Simulation summary

With DFT-HSE06, we obtain for LaInHgS3 in No. 63 a calculated band gap of 1.27 eV.

With PBEsol+U, we obtain for Gd2C in No. 166 ([0001] axis strained uniaxially by -1%) a calculated band gap of 0.00 eV.

Calculations on AuCu3-type USn3 with HSE12s (remark: not the ground state) yield a calculated band gap of 0.00 eV. In the lab, USn3 (Pm-3m) shows a band gap of 0 eV (a metal, no gap).

Calculations on Ca4NiO6 in No. 167 with r2SCANh yield a calculated band gap of 2.63 eV.